Simulation summary

When Rh5AuGa4 (P4/mmm) is calculated with r²SCAN, the elastic constant C11 is 299 GPa, the elastic constant C12 is 157 GPa, the elastic constant C13 is 157 GPa, the elastic constant C33 is 295 GPa, the elastic constant C44 is 88.1 GPa and the elastic constant C66 is 86.7 GPa. When Sc4CoNi2Pt (R-3m) is calculated with r²SCAN, the elastic constant C11 is 194 GPa, the elastic constant C12 is 80.7 GPa, the elastic constant C13 is 76.6 GPa, the elastic constant C33 is 195 GPa, the elastic constant C44 is 58.7 GPa and the elastic constant C14 is -2.6 GPa. We ran r²SCAN on CaNi₂B₂ (calcium nickel boride) (C2/c) and found that its elastic constant C11 is 283 GPa, its elastic constant C12 is 90.9 GPa, its elastic constant C13 is 74.8 GPa, its elastic constant C22 is 170 GPa, its elastic constant C23 is 127 GPa and its elastic constant C33 is 276 GPa. When ordered AgTe₀.₅SeS₀.₅ (Cc) is calculated with r²SCAN+rVV10, the elastic constant C11 is 44.1 GPa, the elastic constant C12 is 25.2 GPa, the elastic constant C13 is 9.9 GPa, the elastic constant C22 is 73.5 GPa, the elastic constant C23 is 22.4 GPa and the elastic constant C33 is 29.9 GPa. We ran r²SCAN on Cu₄ZnFeGe₂S₈ (Amm2) and found that its elastic constant C11 is 145 GPa, its elastic constant C12 is 39.5 GPa, its elastic constant C13 is 66.8 GPa, its elastic constant C22 is 145 GPa, its elastic constant C23 is 67.1 GPa and its elastic constant C33 is 111 GPa. We ran r²SCAN on AgMo₆S₈ (silver molybdenum sulfide) (R3̄) and found that its elastic constant C11 is 103 GPa, its elastic constant C12 is 51.7 GPa, its elastic constant C13 is 63.3 GPa, its elastic constant C33 is 220 GPa, its elastic constant C44 is 37.7 GPa and its elastic constant C14 is 16.1 GPa. We ran r²SCAN on YZrN₂ (yttrium zirconium nitride) (R3̄m) and found that its elastic constant C11 is 417 GPa, its elastic constant C12 is 107 GPa, its elastic constant C13 is 121 GPa, its elastic constant C33 is 414 GPa, its elastic constant C44 is 165 GPa and its elastic constant C14 is 13.7 GPa. We ran r²SCAN+rVV10 on SrAs₂S₄ (P1) and found that its elastic constant C24 is 2.3 GPa, its elastic constant C25 is 1.0 GPa, its elastic constant C26 is -0.6 GPa, its elastic constant C34 is 0.3 GPa, its elastic constant C35 is -1.3 GPa and its elastic constant C36 is -0.7 GPa. When the Th-Bi compound ThBi₂ (P4/nmm) is calculated with r²SCAN+rVV10, the elastic constant C11 is 118 GPa, the elastic constant C12 is 68.8 GPa, the elastic constant C13 is 43.7 GPa, the elastic constant C33 is 106 GPa, the elastic constant C44 is 22.5 GPa and the elastic constant C66 is 67.9 GPa. When the Zr-Pt-Zn-Al compound Zr₃Pt₃Zn₂Al (Amm2) is calculated with r²SCAN, the elastic constant C11 is 183 GPa, the elastic constant C12 is 138 GPa, the elastic constant C13 is 143 GPa, the elastic constant C22 is 248 GPa, the elastic constant C23 is 116 GPa and the elastic constant C33 is 244 GPa. When the La-Mg-Cu compound La₂Mg₃Cu₂ (C2/m) is calculated with r²SCAN, the elastic constant C44 is 26.2 GPa, the elastic constant C55 is 17.1 GPa, the elastic constant C66 is 33.9 GPa, the elastic constant C15 is 4.4 GPa, the elastic constant C25 is -8.1 GPa and the elastic constant C35 is 0.7 GPa. When CuBeGaSe3 (Cm) is calculated with r²SCAN, the elastic constant C46 is -10.1 GPa. We ran r²SCAN on Ti₆C₅ (titanium carbide) (C2/m) and found that its elastic constant C44 is 173 GPa, its elastic constant C55 is 176 GPa, its elastic constant C66 is 169 GPa, its elastic constant C15 is -5.6 GPa, its elastic constant C25 is 11.7 GPa and its elastic constant C35 is 1.7 GPa. When C20H17F5N2O2 (P1) is calculated with r²SCAN+rVV10, the elastic constant C45 is -1.3 GPa, the elastic constant C46 is 1.0 GPa and the elastic constant C56 is 0.6 GPa. We ran r²SCAN on the V-Ni-Pt compound V₃NiPt₄ (Pmmm) and found that its elastic constant C11 is 319 GPa, its elastic constant C12 is 160 GPa, its elastic constant C13 is 177 GPa, its elastic constant C22 is 360 GPa, its elastic constant C23 is 150 GPa and its elastic constant C33 is 306 GPa. When Ca₂GaRuO₆ (calcium gallium ruthenium oxide) (P2₁/c) is calculated with r²SCAN, the elastic constant C44 is 109 GPa, the elastic constant C55 is 92.2 GPa, the elastic constant C66 is 81.6 GPa, the elastic constant C15 is -5.5 GPa, the elastic constant C25 is -3.4 GPa and the elastic constant C35 is 5.9 GPa. We ran r²SCAN on α-BaZn₂As₂ (Pnma) and found that its elastic constant C11 is 87.5 GPa, its elastic constant C12 is 33.2 GPa, its elastic constant C13 is 40.4 GPa, its elastic constant C22 is 115 GPa, its elastic constant C23 is 35.9 GPa and its elastic constant C33 is 117 GPa. We ran r²SCAN on the Mn-Ni-Al compound MnNi₁₅Al₄ (P4/mmm) and found that its elastic constant C11 is 273 GPa, its elastic constant C12 is 160 GPa, its elastic constant C13 is 162 GPa, its elastic constant C33 is 270 GPa, its elastic constant C44 is 151 GPa and its elastic constant C66 is 149 GPa. We ran r²SCAN+rVV10 on Ca3YTe4 (Cmmm) and found that its elastic constant C11 is 84.1 GPa, its elastic constant C12 is 13.7 GPa, its elastic constant C13 is 45.0 GPa, its elastic constant C22 is 116 GPa, its elastic constant C23 is 13.3 GPa and its elastic constant C33 is 84.8 GPa. We ran r²SCAN on PtAu3Zn8 (Fmmm) and found that its elastic constant C44 is 20.8 GPa, its elastic constant C55 is 14.8 GPa and its elastic constant C66 is 6.9 GPa. We ran r²SCAN on the Pd-Au compound PdAu₈ (I4/mmm) and found that its elastic constant C11 is 206 GPa, its elastic constant C12 is 128 GPa, its elastic constant C13 is 145 GPa, its elastic constant C33 is 178 GPa, its elastic constant C44 is 34.1 GPa and its elastic constant C66 is 13.5 GPa. When edgarbaileyite (Hg₆Si₂O₇) is calculated with r²SCAN, the elastic constant C11 is 325 GPa, the elastic constant C12 is 57.1 GPa, the elastic constant C13 is 82.9 GPa, the elastic constant C22 is 53.1 GPa, the elastic constant C23 is 45.6 GPa and the elastic constant C33 is 68.1 GPa. When the Ta-Mn-Ru compound Ta₂Mn₃Ru (P6₃/mmc) is calculated with r²SCAN, the elastic constant C11 is 304 GPa, the elastic constant C12 is 97.8 GPa, the elastic constant C13 is 107 GPa, the elastic constant C33 is 375 GPa and the elastic constant C44 is 115 GPa. We ran r²SCAN on 8-MnP₄ (C2/c) and found that its elastic constant C46 is 11.7 GPa. We ran r²SCAN+rVV10 on Ag2TeSeS2 (Cc) and found that its elastic constant C46 is 4.8 GPa. We ran r²SCAN on IrP2O7 (P-1) and found that its elastic constant C45 is -31.4 GPa, its elastic constant C46 is -15.5 GPa and its elastic constant C56 is 15.4 GPa. We ran r²SCAN on Ca5Cu2Ir2O12 (P1) and found that its elastic constant C45 is 4.2 GPa, its elastic constant C46 is 11.8 GPa and its elastic constant C56 is 10.4 GPa. When triclinic Ag₂Mo₂O₇ is calculated with r²SCAN, the elastic constant C44 is 15.4 GPa, the elastic constant C55 is 19.7 GPa, the elastic constant C66 is 16.7 GPa, the elastic constant C14 is -2.6 GPa, the elastic constant C15 is -3.2 GPa and the elastic constant C16 is -8.6 GPa. When Hf₇SiO₁₆ (P1) is calculated with r²SCAN, the elastic constant C44 is 66.1 GPa, the elastic constant C55 is 79.2 GPa, the elastic constant C66 is 89.9 GPa, the elastic constant C14 is -7.2 GPa, the elastic constant C15 is -12.2 GPa and the elastic constant C16 is -0.4 GPa. We ran r²SCAN on Cu₃PSe₃S (Cm) and found that its elastic constant C44 is 43.8 GPa, its elastic constant C55 is 44.6 GPa, its elastic constant C66 is 21.6 GPa, its elastic constant C15 is -0.9 GPa, its elastic constant C25 is -0.1 GPa and its elastic constant C35 is -1.1 GPa. When Ag2WS4 (P-42m) is calculated with r²SCAN+rVV10, the elastic constant C11 is 73.2 GPa, the elastic constant C12 is 8.4 GPa, the elastic constant C13 is 5.4 GPa, the elastic constant C33 is 24.1 GPa, the elastic constant C44 is 4.9 GPa and the elastic constant C66 is 6.0 GPa. When Nb3Al2N (P4132) is calculated with r²SCAN, the elastic constant C11 is 354 GPa, the elastic constant C12 is 134 GPa and the elastic constant C44 is 131 GPa.